DFT results

AlCsO$_{6}$Ti$_{2}$ [C2/m] by r²SCAN+rVV10 => incompressibility 87 GPa
Ca2Yb2Sb2O [I4/mmm] by r²SCAN+rVV10 => incompressibility 59 GPa
Ni$_{2}$SSe$_{3}$ [R$\bar{3}$] by r²SCAN+rVV10 => incompressibility 84 GPa
nickel arsenic sulfide [P2$_{1}$3] by PBE => incompressibility 111 GPa
VIrPt2 [Cmcm] by r2SCAN => incompressibility 285 GPa
Cr$_{2}$O$_{3}$Sr [Cmmm] by r²SCAN+rVV10 => incompressibility 110 GPa
Be$_{2}$Sc [Fd$\bar{3}$m] by PBE => incompressibility 91 GPa
RbAuI3 [C2/m] by r²SCAN+rVV10 => incompressibility 15 GPa
NaSr2Zn2N3 [I4/mmm] by r2SCAN => incompressibility 67 GPa
Te$_{4}$Ti$_{5}$ [I4/m] by r2SCAN => incompressibility 70 GPa
O$_{4}$PdW [C2/c] by r2SCAN => incompressibility 60 GPa
OSZr$_{3}$ [Cmcm] by PBE => incompressibility 147 GPa